Computed values

With HSE06, we obtain for Mg4ZnS5 (P3m1) a calculated band-gap energy of 2.61 eV. With r²SCAN, we obtain for PoO<sub>2</sub> (P6<sub>3</sub>/mmc, hexagonal) a calculated band-gap energy of 0.00 eV. Calculations on Ba<sub>2</sub>Ge (Fm-3m, cubic) with r²SCAN yield a calculated band-gap energy of 0.17 eV. With r²SCAN, we obtain for Cu3HfO4 (C2/m) a calculated band-gap energy of 0.55 eV. With DD-r2SCANH, we obtain for FeSi2 (Cmce) a calculated band-gap energy of 1.21 eV. When it is measured, the band gap is 0.87 eV (direct, optical absorption). Calculations on CaAl<sub>3</sub>(NO<sub>2</sub>)F<sub>12</sub> (Cmcm, orthorhombic) with HSE06 yield a calculated band-gap energy of 5.65 eV. With HSE06, we obtain for Ba<sub>4</sub>Pt<sub>3</sub>Si<sub>16</sub>P<sub>4</sub> (P-43n, cubic) a calculated band-gap energy of 0.57 eV. Calculations on ordered Hf<sub>0.5</sub>Ti<sub>2.5</sub>N<sub>2</sub> (C2/m, monoclinic) with r²SCAN yield a calculated band-gap energy of 0.00 eV. Calculations on FeCu<sub>3</sub>Al<sub>6</sub> (P-3m1, trigonal) with r²SCAN yield a calculated band-gap energy of 0.00 eV. With HSE06, we obtain for CsRb2TaTe4 (Pnma) a calculated band-gap energy of 2.21 eV. Calculations on Ag<sub>2</sub>Cr<sub>3</sub>Hf<sub>4</sub>Si<sub>3</sub>O<sub>24</sub> (C2, monoclinic) with HSE06 yield a calculated band-gap energy of 2.21 eV. With G0W0 with spin-orbit coupling, we obtain for LiNbO<sub>2</sub> (R3m, rhombohedral) a calculated band-gap energy of 2.41 eV.